Q: What does RPBE on r²SCAN+rVV10 geometries give for single Sc atom on freestanding 1H-WS₂ monolayer with an S divacancy formed by removing the top and bottom S atoms of one column (remark: the same calculation in r2SCAN+rVV10 missed its lab check)?
A: The E_b at the lowest-energy site, relative to the free atom (positive = bound) is 3.59 eV, the saddle-point energy for permeation relative to the free atom is 1.84 eV, the energy relative to an adatom on the pristine sheet at its deepest site is -2.41 eV and the E_TS for penetration vs. adatom on the pristine sheet is 3.03 eV.

Q: What does RPBE on rev-vdW-DF2 geometries give for single Ti atom on freestanding 1H-TaS₂ monolayer with an S divacancy formed by removing the top and bottom S atoms of one column (remark: the same calculation in r2SCAN+rVV10 missed its lab check)?
A: The E_b at the lowest-energy site, relative to the free atom (positive = bound) is 5.40 eV, the saddle-point energy for permeation relative to the free atom is -2.31 eV, the energy relative to an adatom on the pristine sheet at its deepest site is 0.39 eV and the E_TS for penetration vs. adatom on the pristine sheet is 3.48 eV.

Task: estimate the HSE06+rVV10 on r²SCAN+rVV10 geometries result for an Sn adatom on suspended graphene with a double vacancy in which 4 of the edge carbons are substituted by O (remark: the same calculation in r2SCAN+rVV10 missed its lab check).
Answer: E_b at the lowest-energy site, relative to the free atom (positive = bound) 1.03 eV, saddle-point energy for permeation relative to the free atom 0.89 eV, energy relative to an adatom on the pristine sheet at its deepest site -0.58 eV and E_TS for penetration vs. adatom on the pristine sheet 1.35 eV

Q: What does HSE06+rVV10 on r²SCAN+rVV10 geometries give for lone platinum adatom on suspended monolayer 1H-MoSe₂ with one Mo and three of its coordinating Se atoms missing, cut from the upper surface (remark: the same calculation in r2SCAN+rVV10 missed its lab check)?
A: The E_b at the lowest-energy site, relative to the free atom (positive = bound) is 6.50 eV and the energy relative to an adatom on the pristine sheet at its deepest site is -3.66 eV.

Q: What does RPBE on r²SCAN+rVV10 geometries give for isolated W atom on defective free-standing ML 1H-WS₂ (one V_S, upper S sublayer) (remark: the same calculation in r2SCAN+rVV10 missed its lab check)?
A: The E_b at the lowest-energy site, relative to the free atom (positive = bound) is 3.73 eV, the saddle-point energy for permeation relative to the free atom is 0.60 eV, the energy relative to an adatom on the pristine sheet at its deepest site is -2.92 eV and the E_TS for penetration vs. adatom on the pristine sheet is 1.41 eV.

Task: estimate the RPBE on rev-vdW-DF2 geometries result for one Ir atom on substrate-free monolayer 1H-TaS₂ with one vacant Ta site (remark: the same calculation in r2SCAN+rVV10 missed its lab check).
Answer: E_b at the lowest-energy site, relative to the free atom (positive = bound) 10.57 eV, saddle-point energy for permeation relative to the free atom -6.17 eV, energy relative to an adatom on the pristine sheet at its deepest site -6.09 eV and E_TS for penetration vs. adatom on the pristine sheet -1.69 eV

Q: What does rev-vdW-DF2 on r²SCAN+rVV10 geometries give for one Mo atom on free-standing nanoporous graphene with a pore made by removing one carbon hexagon, its 6 rim atoms replaced by O (remark: the same calculation in r2SCAN+rVV10 missed its lab check)?
A: The E_b at the lowest-energy site, relative to the free atom (positive = bound) is 2.47 eV, the saddle-point energy for permeation relative to the free atom is -0.25 eV, the energy relative to an adatom on the pristine sheet at its deepest site is -2.11 eV and the E_TS for penetration vs. adatom on the pristine sheet is 0.11 eV.

Task: estimate the HSE06+rVV10 on r²SCAN+rVV10 geometries result for one Pb atom on free-standing pristine monolayer GaS (remark: the same calculation in r2SCAN+rVV10 missed its lab check).
Answer: E_b at the lowest-energy site, relative to the free atom (positive = bound) 0.75 eV and saddle-point energy for permeation relative to the free atom 1.95 eV

Q: What does PBEsol on rescaled r²SCAN geometries give for a pair of N atoms occupying interstitial sites in cubic Cu [Fm3̄m] (108-site supercell) (remark: not checked against measurements)?
A: The binding energy (most stable structure identified, positive for attraction and negative for repulsion) is 0.124 eV.

Q: What does RPBE on rescaled r²SCAN geometries give for a pair of substitutional titanium (replacing aluminum) and interstitial boron atoms in cubic Al [Fm3̄m] (108-site supercell, 3.18 Å apart, sharing 3 host neighbours, B beside 6 Al) (remark: not checked against measurements; takes r2SCAN's k-mesh correction, which is too large for this functional; the interaction reaches far, so further shells and periodic images may matter)?
A: The binding energy (positive for attraction) is -0.233 eV.

Q: What does HSE06+rVV10 on r²SCAN+rVV10 geometries give for single Cu atom on S-deficient freestanding monolayer 1T-ZrS₂, with a closest pair of S atoms removed from the top and bottom surfaces (remark: the same calculation in r2SCAN+rVV10 missed its lab check; the empty opening is metastable)?
A: The E_b at the lowest-energy site, relative to the free atom (positive = bound) is 3.26 eV, the saddle-point energy for permeation relative to the free atom is -2.27 eV, the energy relative to an adatom on the pristine sheet at its deepest site is -0.56 eV and the E_TS for penetration vs. adatom on the pristine sheet is 0.43 eV.

Task: estimate the rev-vdW-DF2 on r²SCAN+rVV10 geometries result for single Zr atom on freestanding pristine monolayer 1H-WS₂ (remark: the same calculation in r2SCAN+rVV10 missed its lab check).
Answer: E_b at the lowest-energy site, relative to the free atom (positive = bound) 2.50 eV and saddle-point energy for permeation relative to the free atom 0.98 eV

Task: estimate the HSE06+rVV10 on r²SCAN+rVV10 geometries result for one Ru atom on free-standing graphene with a divacancy whose 4 rim atoms are replaced by N and O in turn (remark: the same calculation in r2SCAN+rVV10 missed its lab check).
Answer: E_b at the lowest-energy site, relative to the free atom (positive = bound) 3.30 eV and energy relative to an adatom on the pristine sheet at its deepest site -1.94 eV

Q: What does r²SCAN+rVV10 give for one Fe atom on free-standing nanoporous graphene with a pore made by removing one carbon hexagon, its 6 rim atoms replaced by O (remark: this method missed its lab check)?
A: The E_b at the lowest-energy site, relative to the free atom (positive = bound) is 1.36 eV, the most favourable site energy per Fe atom relative to bulk Fe is 3.53 eV and the energy relative to an adatom on the pristine sheet at its deepest site is -0.70 eV.

Q: What does RPBE on r²SCAN+rVV10 geometries give for single Ru adatom on a free-standing h-BN monolayer containing a single B vacancy (remark: the same calculation in r2SCAN+rVV10 missed its lab check)?
A: The E_b at the lowest-energy site, relative to the free atom (positive = bound) is 8.38 eV, the saddle-point energy for permeation relative to the free atom is -6.20 eV, the energy relative to an adatom on the pristine sheet at its deepest site is -8.03 eV and the E_TS for penetration vs. adatom on the pristine sheet is -5.85 eV.

Q: What does RPBE on r²SCAN+rVV10 geometries give for isolated In atom on defective free-standing ML 1H-MoTe₂ (one V_Te, upper Te sublayer) (remark: the same calculation in r2SCAN+rVV10 missed its lab check)?
A: The E_b at the lowest-energy site, relative to the free atom (positive = bound) is 1.68 eV, the saddle-point energy for permeation relative to the free atom is 1.68 eV, the energy relative to an adatom on the pristine sheet at its deepest site is -1.08 eV and the E_TS for penetration vs. adatom on the pristine sheet is 2.28 eV.

Task: estimate the HSE06+rVV10 on r²SCAN+rVV10 geometries result for one Li atom on free-standing monolayer h-BN with a single B vacancy (remark: the same calculation in r2SCAN+rVV10 missed its lab check).
Answer: E_b at the lowest-energy site, relative to the free atom (positive = bound) 5.15 eV, saddle-point energy for permeation relative to the free atom -3.45 eV, energy relative to an adatom on the pristine sheet at its deepest site -5.02 eV and E_TS for penetration vs. adatom on the pristine sheet -3.31 eV

Task: estimate the HSE06+rVV10 on r²SCAN+rVV10 geometries result for one Pb atom on substrate-free monolayer 1H-WS₂ with one vacant W site (remark: the same calculation in r2SCAN+rVV10 missed its lab check).
Answer: E_b at the lowest-energy site, relative to the free atom (positive = bound) 4.02 eV, saddle-point energy for permeation relative to the free atom -2.59 eV, energy relative to an adatom on the pristine sheet at its deepest site -3.08 eV and E_TS for penetration vs. adatom on the pristine sheet -1.64 eV

Task: estimate the rev-vdW-DF2 on r²SCAN+rVV10 geometries result for single Fe atom on freestanding pristine monolayer 1H-WS₂ (remark: the same calculation in r2SCAN+rVV10 missed its lab check).
Answer: E_b at the lowest-energy site, relative to the free atom (positive = bound) 1.95 eV and saddle-point energy for permeation relative to the free atom 0.62 eV

Task: estimate the RPBE on r²SCAN+rVV10 geometries result for one Pt adatom on free-standing monolayer h-BN with a tetravacancy (one N and its three neighbours removed) whose 6 rim atoms each hold one H (remark: the same calculation in r2SCAN+rVV10 missed its lab check).
Answer: E_b at the lowest-energy site, relative to the free atom (positive = bound) 1.30 eV, saddle-point energy for permeation relative to the free atom -0.10 eV, energy relative to an adatom on the pristine sheet at its deepest site -0.27 eV and E_TS for penetration vs. adatom on the pristine sheet 0.93 eV

Task: estimate the HSE06+rVV10 on r²SCAN+rVV10 geometries result for one Na atom on free-standing graphene with a divacancy rebuilt as three pentagons and three heptagons (remark: the same calculation in r2SCAN+rVV10 missed its lab check).
Answer: E_b at the lowest-energy site, relative to the free atom (positive = bound) 2.23 eV, saddle-point energy for permeation relative to the free atom 6.82 eV, energy relative to an adatom on the pristine sheet at its deepest site -1.43 eV and E_TS for penetration vs. adatom on the pristine sheet 7.62 eV

Task: estimate the RPBE on r²SCAN+rVV10 geometries result for single In atom on Se-deficient freestanding monolayer 1T-HfSe₂, with a closest pair of Se atoms removed from the top and bottom surfaces (remark: the same calculation in r2SCAN+rVV10 missed its lab check; the empty opening is metastable).
Answer: E_b at the lowest-energy site, relative to the free atom (positive = bound) 1.72 eV and energy relative to an adatom on the pristine sheet at its deepest site -0.02 eV

Task: estimate the HSE06+rVV10 on r²SCAN+rVV10 geometries result for one Cu atom on free-standing monolayer 1H-MoS2 with Nb in place of one Mo (remark: the same calculation in r2SCAN+rVV10 missed its lab check).
Answer: E_b at the lowest-energy site, relative to the free atom (positive = bound) 3.30 eV, saddle-point energy for permeation relative to the free atom 1.72 eV, energy relative to an adatom on the pristine sheet at its deepest site -1.93 eV and E_TS for penetration vs. adatom on the pristine sheet 3.09 eV

Q: What does RPBE on r²SCAN+rVV10 geometries give for single Ni atom on S-deficient freestanding monolayer 1T-PtS₂, with a closest pair of S atoms removed from the top and bottom surfaces (remark: the same calculation in r2SCAN+rVV10 missed its lab check; the empty opening is metastable)?
A: The E_b at the lowest-energy site, relative to the free atom (positive = bound) is 3.67 eV, the saddle-point energy for permeation relative to the free atom is -2.59 eV, the energy relative to an adatom on the pristine sheet at its deepest site is -1.23 eV and the E_TS for penetration vs. adatom on the pristine sheet is -0.14 eV.

Task: estimate the rev-vdW-DF2 on r²SCAN+rVV10 geometries result for an Sr adatom on suspended graphene with a double vacancy in which 4 of the edge carbons are substituted by N (remark: the same calculation in r2SCAN+rVV10 missed its lab check).
Answer: E_b at the lowest-energy site, relative to the free atom (positive = bound) 5.55 eV, saddle-point energy for permeation relative to the free atom -1.96 eV, energy relative to an adatom on the pristine sheet at its deepest site -4.62 eV and E_TS for penetration vs. adatom on the pristine sheet -1.03 eV

Q: What does RPBE on r²SCAN+rVV10 geometries give for one In atom on free-standing monolayer 1H-MoSe2 with one Mo vacancy (remark: the same calculation in r2SCAN+rVV10 missed its lab check)?
A: The E_b at the lowest-energy site, relative to the free atom (positive = bound) is 3.15 eV and the energy relative to an adatom on the pristine sheet at its deepest site is -2.67 eV.

Task: estimate the rev-vdW-DF2 on r²SCAN+rVV10 geometries result for one Cs atom on free-standing graphene with a four-atom vacancy (one C plus its three nearest neighbours removed) whose 6 rim atoms each carry one H (remark: the same calculation in r2SCAN+rVV10 missed its lab check).
Answer: E_b at the lowest-energy site, relative to the free atom (positive = bound) 2.13 eV, saddle-point energy for permeation relative to the free atom 0.86 eV, energy relative to an adatom on the pristine sheet at its deepest site -0.60 eV and E_TS for penetration vs. adatom on the pristine sheet 2.39 eV

Q: What does RPBE on r²SCAN+rVV10 geometries give for single Ni atom on freestanding GaSe monolayer with one Se vacancy in the top Se layer (remark: the same calculation in r2SCAN+rVV10 missed its lab check)?
A: The E_b at the lowest-energy site, relative to the free atom (positive = bound) is 4.69 eV and the saddle-point energy for permeation relative to the free atom is -2.36 eV.

Q: What does RPBE on r²SCAN+rVV10 geometries give for one Hf atom on free-standing monolayer h-BN with a six-atom hole (one ring) whose 6 rim atoms each carry one H (remark: the same calculation in r2SCAN+rVV10 missed its lab check; a lower state that displaces an atom of the sheet isn't counted)?
A: The E_b at the lowest-energy site, relative to the free atom (positive = bound) is 0.51 eV and the energy relative to an adatom on the pristine sheet at its deepest site is -0.39 eV.

Q: What does PBEsol on rescaled r²SCAN geometries give for the In-Rh complex formed by replacing two Ag atoms with one In and one Rh in cubic Ag [Fm3̄m] (108-site supercell) (remark: the same calculation in r2SCAN missed its lab check on indium's pairs in Cu and Ag)?
A: The binding energy (most stable structure identified, positive for attraction and negative for repulsion) is 0.192 eV.

Task: estimate the RPBE on rescaled r²SCAN geometries result for a pair of oxygen atoms substituting for nickel in off-center positions in cubic NiAl [Pm3̄m] (CsCl type structure, 108-site supercell) (remark: not checked against measurements; may include binding to the vacancy beside O; the two sharing one site, which wasn't tried, may be lower; the interaction reaches far, so further shells and periodic images may matter).
Answer: binding energy (most stable structure identified, positive for attraction and negative for repulsion) 1.181 eV

Task: estimate the RPBE on r²SCAN+rVV10 geometries result for one Na atom on free-standing pristine monolayer MoS₂ in the 1H phase, under 2% biaxial tension (remark: the same calculation in r2SCAN+rVV10 missed its lab check).
Answer: E_b at the lowest-energy site, relative to the free atom (positive = bound) 1.18 eV and saddle-point energy for permeation relative to the free atom 5.74 eV